Calculated properties

At the r²SCAN level, a Zn atom (bonded to 3 O and 1 H; to 4 O without the defect; 1.93 Å from the defect) at an O vacancy holding one H (charge +1; as H on metal; the missing O was bonded to 1 Ga and 3 Zn; nearest metals Ga at 1.8 Å, Zn at 1.9 Å, Zn at 2.9 Å, Zn at 3.1 Å and Ga at 3.3 Å) in a-InGaZnO₄ model prepared by cooling at 3 K/ps (remark: such values missed their lab check; a learned potential made the glass; includes a lasting rearrangement of the glass) shows a quadrupole coupling C_Q of ⁶⁷Zn of 30.0 MHz and a field-gradient asymmetry η of 0.46.